Simulation summary

compound, space group, case, functional, remark, principal ¹³C hyperfine coupling constant of smallest magnitude [MHz], intermediate-magnitude principal value of the ¹³C hyperfine tensor [MHz], ¹³C hyperfine tensor eigenvalue with the largest absolute value [MHz], core-polarization contribution to the ¹³C isotropic hyperfine coupling constant [MHz]
carbon (C), Fd-3m, "B on a lattice site complexed with Be on a lattice site, charge 0, spin 1/2, about Cs symmetry, nucleus: C with 4 C at 1.50 to 1.55 Å, 1.5 Å from the atom with the most spin, mean of 2 alike", DFT-HSE06, probably depends on the cell's size, -1.67, -9.98, -10.7, -1.77
4H-carborundum, -, "Al at the Si position complexed with B at the C position, 4H polytype, charge -1, spin 1/2, on the hexagonal site of Si and the quasi-cubic site of C, about Cs symmetry, nucleus: C with 3 Si at 1.85 to 1.86 Å and 1 Al at 1.96 Å, 3.27 Å from the atom with the most spin, mean of 2 alike", DFT-HSE06, -, 6.58, 6.72, 20.9, -4.88